Calculated properties

bare β-Mo2N(001), ordered monolayer of the thiol C12H26S (R-SH → RS* + ½ H2, R = dodecyl) by optB88-vdW on rev-vdW-DF2 geometries (remark: this kind of calculation missed its lab check; r2SCAN+rVV10's magnetism here may be an artefact) → grafting density that minimizes the energy per molecule (candidates 3.69 and 5.54) 3.69 molecules/nm²
clean RuAl(110), ordered monolayer of the carboxylic acid C7H5F9O2 (R-COOH → RCOO* + ½ H2, R = 1H,1H,2H,2H-perfluorohexyl) by rev-vdW-DF2 (remark: this kind of calculation missed its lab check; r2SCAN+rVV10's magnetism here may be an artefact) → surface coverage that minimizes the energy per molecule (out of 2.28, 2.66 and 3.19) 3.19 molecules/nm²
bare Ru(101̄0) surface, ordered monolayer of the amine C12H27N (R-NH2 → RNH2*, R = dodecyl) by r²SCAN+rVV10 on rev-vdW-DF2 geometries (remark: this kind of calculation missed its lab check) → grafting density that minimizes the energy per molecule (candidates 3.49 and 4.36) 3.49 molecules/nm²
clean α-Al₂O₃(0001) surface, ordered monolayer of the thiol C18H38S (R-SH → RS* + H*, R = octadecyl, H* on a surface anion) by optB88-vdW on rev-vdW-DF2 geometries (remark: this kind of calculation missed its lab check) → surface coverage that minimizes the energy per molecule (out of 2.56, 3.41 and 5.11) 3.41 molecules/nm²
bare Ir(111), ordered monolayer of the phosphonic acid C12H24F3O3P (R-PO(OH)2 → RPO3H* + ½ H2, R = 12,12,12-trifluorododecyl) by BEEF-vdW on rev-vdW-DF2 geometries (remark: this kind of calculation missed its lab check) → surface coverage that minimizes the energy per molecule (out of 3.14, 3.93 and 4.49) 3.14 molecules/nm²
bare hex-La₂O₃(0001), ordered monolayer of the sulfonic acid C6H6O3S (R-SO3H → RSO3* + H*, R = phenyl, H* on a surface anion) by r²SCAN+rVV10 on rev-vdW-DF2 geometries (remark: this kind of calculation missed its lab check; at one density or more, includes a rearrangement of the surface) → surface coverage that minimizes the energy per molecule (out of 2.99, 3.74 and 4.99) 3.74 molecules/nm²
bare Rh(111) surface, ordered monolayer of the thiol C12H10S (R-SH → RS* + ½ H2, R = biphenyl-4-yl) by rev-vdW-DF2 (remark: this kind of calculation missed its lab check) → surface coverage that minimizes the energy per molecule (out of 3.22, 4.02 and 4.6) 3.22 molecules/nm²
clean AlN(101̄0), ordered monolayer of the phosphonic acid C6H6F9O3P (R-PO(OH)2 → RPO3H* + H*, R = 1H,1H,2H,2H-perfluorohexyl, H* on a surface anion) by optB88-vdW on rev-vdW-DF2 geometries (remark: this kind of calculation missed its lab check; at one density or more, protons moved, so the layer isn't quite the equation's product) → surface coverage that minimizes the energy per molecule (out of 2.16, 2.59 and 3.24) 3.24 molecules/nm²
clean NiAl(110), ordered monolayer of the thiol C8H18S (R-SH → RS* + ½ H2, R = octyl) by optB88-vdW on rev-vdW-DF2 geometries (remark: this kind of calculation missed its lab check) → grafting density that minimizes the energy per molecule (candidates 3.46 and 4.33) 3.46 molecules/nm²
bare Ta(110) surface, ordered monolayer of the alkyne C6H10 (R-C≡CH → RCC* + ½ H2, R = butyl) by rev-vdW-DF2 (remark: this kind of calculation missed its lab check) → surface coverage that minimizes the energy per molecule (out of 3.72, 4.35 and 5.21) 4.35 molecules/nm²
clean rutile TiO₂(110), ordered monolayer of the alcohol C8H18O (R-OH → RO* + H*, R = octyl, H* on a surface anion) by optB88-vdW on rev-vdW-DF2 geometries (remark: this kind of calculation missed its lab check; sensitive to the slab's thickness; at one density or more, protons moved, so the layer isn't quite the equation's product) → surface coverage that minimizes the energy per molecule (out of 2.61, 3.49 and 5.23) 3.49 molecules/nm²
bare Mo(110) surface, ordered monolayer of the phosphonic acid C6H2F5O3P (R-PO(OH)2 → RPO3H* + ½ H2, R = pentafluorophenyl) by BEEF-vdW on rev-vdW-DF2 geometries (remark: this kind of calculation missed its lab check) → surface coverage that minimizes the energy per molecule (out of 2.86, 3.58 and 4.09) 4.09 molecules/nm²